Computed values

Calculations on Co$_3$GeSi in Cmcm, orthorhombic (magnetic moments reversed on every other (100) plane) with WC yield a magnetic moment per atom of 0.0 μB per atom.